[r²SCAN] G-phase Sc6Ni16Si7: modulus of elasticity in shear = 91.9 GPa, modulus of elasticity = 235 GPa, Poisson's ratio σ = 0.28, calculated density = 6.38 g/cm3, bulk modulus (K) = 176 GPa, universal elastic anisotropy index = 0.02
[r²SCAN] Sr2AgSi3 (No. 69): modulus of elasticity in shear = 47.4 GPa, modulus of elasticity = 113 GPa, Poisson's ratio σ = 0.20, calculated density = 4.25 g/cm3, bulk modulus (K) = 59.9 GPa, universal elastic anisotropy index = 0.50
[r2SCAN+rVV10] BeSb2 (C2/c): modulus of elasticity in shear = 37.5 GPa, modulus of elasticity = 92.4 GPa, Poisson's ratio σ = 0.23, calculated density = 5.41 g/cm3, bulk modulus (K) = 57.3 GPa, universal elastic anisotropy index = 0.31
[r²SCAN] SrMnAl4 (No. 51): modulus of elasticity in shear = 43.1 GPa, modulus of elasticity = 102 GPa, Poisson's ratio σ = 0.19, calculated density = 3.51 g/cm3, bulk modulus (K) = 51.4 GPa, universal elastic anisotropy index = 0.80